First-principles data

According to PET-OMat-S (machine-learned potential), tetragonal barium gold zinc silicide (BaAuZn₂Si) in I4mm, #107 has an elastic modulus C44 of 31.88 GPa, a νH of 0.309, a speed of sound (longitudinal, polycrystalline) of 3.506 km s⁻¹, a polycrystalline shear wave velocity of 1.844 km s⁻¹ and a Debye temperature from elastic constants of 218.9 K.
According to TM, Ca2PtSe in P4/mmm has a computed band gap Eg of 1.05 eV.